According to PET-OMat-S+D3(BJ) (machine-learned potential), In$_{2}$Y$_{2}$Se$_{3}$S$_{3}$ (space group No. 8) has a volume per atom of 26.6 A^3/atom.
According to GAM, RuCoCaGe$_{2}$ (space group No. 119) has a volume per atom of 17.6 A^3/atom.
According to MS0, RbCsH$_{2}$I$_{4}$ (space group No. 97) has a volume per atom of 41.7 A^3/atom.
According to GGA-PBEsol, Zn$_{2}$Au$_{2}$LuMg (space group No. 164) has a volume per atom of 17.9 A^3/atom.